Formula & Case & Functional & Remark & Result \\
\hline
free-standing (100) slab of tetragonal (P42/nmc) Hf$_{0.5}$Zr$_{0.5}$O$_{2}$ with 8 cation layers & indexed with a = 3.6 Å, b = 3.6 Å, c = 5.2 Å, alternating Hf/Zr layers, coverage of 1 HF per 37 Å² surface cell on each side & LDA on r2SCAN+rVV10 geometries & not checked against measurements; the bare film is only metastable; it may have no barrier to the lower form; only metastable & energy change from the bare film (per HF taken up, negative if favorable) -3.062 eV \\
substrate-free ZrO$_{2}$ film 6 cation layers thick, cut parallel to the (100) plane of the antipolar Pbca crystal & indexing cell: 10.1 × 5.3 × 5.1 Å, adsorbate: O (as peroxide), coverage per face: 1 O per 27 Å² cell & HSE06 on r2SCAN+rVV10 geometries & not checked against measurements; the bare film is only metastable & energy change from the bare film (per O added as a peroxide, taking up O2, negative if favorable) 0.268 eV; change in ionisation energy from the bare film (from the bulk band edge, mean of both faces) 0.05 eV \\
freestanding HfO$_{2}$ membrane with (101) faces and 8 cation layers, derived from the polar oIII polymorph (Pca2_1) & [001] polar axis, 1×2 in-plane supercell, 1 extra O²⁻ on the positive surface and 1 missing from the negative surface per 73 Å² & LDA on r2SCAN+rVV10 geometries & not checked against measurements; the bare film is only metastable & energy change from the bare film (per pair of charges put on the faces, negative if favorable) -1.618 eV \\